DFT results

Formula, Symmetry, Theory, Result
triclinic C₄H₇ON, P-1, r2SCAN+rVV10, stiffness matrix element C24 2.4 GPa; stiffness matrix element C25 -1.2 GPa; stiffness matrix element C26 -6.3 GPa; stiffness matrix element C34 -1.5 GPa; stiffness matrix element C35 -6.3 GPa; stiffness matrix element C36 2.4 GPa
tetragonal AuCaCuP, P4/nmm, r2SCAN, stiffness matrix element C11 151 GPa; stiffness matrix element C12 75.2 GPa; stiffness matrix element C13 49.5 GPa; stiffness matrix element C33 89.7 GPa; stiffness matrix element C44 13.3 GPa; stiffness matrix element C66 66.6 GPa
monoclinic AgGa₂Zn₈, C2/m, r2SCAN, stiffness matrix element C44 8.0 GPa; stiffness matrix element C55 39.5 GPa; stiffness matrix element C66 31.5 GPa; stiffness matrix element C15 -8.8 GPa; stiffness matrix element C25 1.7 GPa; stiffness matrix element C35 -15.6 GPa
trigonal ordered CdSe₀.₅S₀.₅, P3m1, r2SCAN+rVV10, stiffness matrix element C11 78.7 GPa; stiffness matrix element C12 50.3 GPa; stiffness matrix element C13 43.5 GPa; stiffness matrix element C33 88.8 GPa; stiffness matrix element C44 12.7 GPa; stiffness matrix element C14 -0.9 GPa
LaPdAg4, F-43m, r2SCAN, stiffness matrix element C11 130 GPa; stiffness matrix element C12 75.3 GPa; stiffness matrix element C44 27.0 GPa
orthorhombic GeLa₄Pd₃, Pmm2, r2SCAN, stiffness matrix element C11 98.7 GPa; stiffness matrix element C12 58.4 GPa; stiffness matrix element C13 54.3 GPa; stiffness matrix element C22 87.5 GPa; stiffness matrix element C23 60.9 GPa; stiffness matrix element C33 83.2 GPa
triclinic Cs₂LiNbS₄, P-1, r2SCAN+rVV10, stiffness matrix element C45 -0.3 GPa; stiffness matrix element C46 0.6 GPa; stiffness matrix element C56 0.4 GPa
orthorhombic Sn₂SrTe₃, Immm, r2SCAN+rVV10, stiffness matrix element C44 5.7 GPa; stiffness matrix element C55 54.0 GPa; stiffness matrix element C66 12.9 GPa
tetragonal Cr₃GeRh₄, I4/mmm, r2SCAN, stiffness matrix element C11 278 GPa; stiffness matrix element C12 139 GPa; stiffness matrix element C13 167 GPa; stiffness matrix element C33 280 GPa; stiffness matrix element C44 135 GPa; stiffness matrix element C66 145 GPa
trigonal CuP₂YZn, P3m1, r2SCAN, stiffness matrix element C11 199 GPa; stiffness matrix element C12 50.8 GPa; stiffness matrix element C13 51.0 GPa; stiffness matrix element C33 186 GPa; stiffness matrix element C44 35.1 GPa; stiffness matrix element C14 7.8 GPa
hexagonal C₆H₆N₉Na₃O₃, P-62c, r2SCAN+rVV10, stiffness matrix element C11 78.8 GPa; stiffness matrix element C12 26.2 GPa; stiffness matrix element C13 13.8 GPa; stiffness matrix element C33 38.9 GPa; stiffness matrix element C44 7.2 GPa
monoclinic ordered Ta₂.₅Nb₀.₅C₂, C2/m, r2SCAN, stiffness matrix element C44 171 GPa; stiffness matrix element C55 120 GPa; stiffness matrix element C66 137 GPa; stiffness matrix element C15 7.4 GPa; stiffness matrix element C25 -6.6 GPa; stiffness matrix element C35 11.3 GPa
ternary skutterudite Rh2Ge3S3, R-3, r2SCAN, stiffness matrix element C15 0.3 GPa
hexagonal Ga₃Ir₂RhTi₃, P-62m, r2SCAN, stiffness matrix element C11 335 GPa; stiffness matrix element C12 183 GPa; stiffness matrix element C13 107 GPa; stiffness matrix element C33 296 GPa; stiffness matrix element C44 88.2 GPa
rhombohedral ordered GeTe₀.₇₅Se₀.₂₅, R3m, r2SCAN+rVV10, stiffness matrix element C11 95.3 GPa; stiffness matrix element C12 21.1 GPa; stiffness matrix element C13 24.3 GPa; stiffness matrix element C33 38.4 GPa; stiffness matrix element C44 35.8 GPa; stiffness matrix element C14 21.6 GPa
monoclinic BaCl₅La, C2/c, r2SCAN+rVV10, stiffness matrix element C44 11.7 GPa; stiffness matrix element C55 24.9 GPa; stiffness matrix element C66 13.3 GPa; stiffness matrix element C15 7.3 GPa; stiffness matrix element C25 4.7 GPa; stiffness matrix element C35 3.8 GPa